Simulation summary

Formula	System	Theory	Remark	log10 of the reactive sticking probability at 300 °C, assuming no blocking by the layer
HCOOH(ads) → CHOH(ads) + O(ads) on Ru(0001) at an O precoverage of 5.9 nm⁻²	1.02 nm² cell	harmonic transition-state theory on r2SCAN+rVV10//rev-vdW-DF2	the same calculation in rev-vdW-DF2 missed its lab check on clean surfaces' barriers; the barrier may be too high, as the path starts above the reactants' lowest state; any barrier to entering the layer is left out	-5.1